| Compound | Space group | Case | Method | Result |
|---|---|---|---|---|
| zinc(II) chloride (ZnCl₂) | R3̄m | pressure: 1.5 GPa | PBE+D3(BJ) | lowest optical phonon frequency at Γ (imaginary shown as negative) 129.1 cm-1; orientationally averaged electronic relative permittivity ε_r,∞ 3.719 |
| Cd₄Hg₂SSe₅ | P3m1 | - | Stillinger-Weber (force field) | lowest optical phonon frequency at Γ (imaginary shown as negative) 29.85 cm-1 |